DFT results

* VGa2 (P6222): MACE-MPA-0 (machine-learned potential) Hill shear modulus 43.33 GPa, Hill Young's modulus EH 116.3 GPa, stiffness matrix element C11 199.7 GPa, stiffness matrix element C12 91.04 GPa, stiffness matrix element C13 69.15 GPa, stiffness matrix element C33 252.7 GPa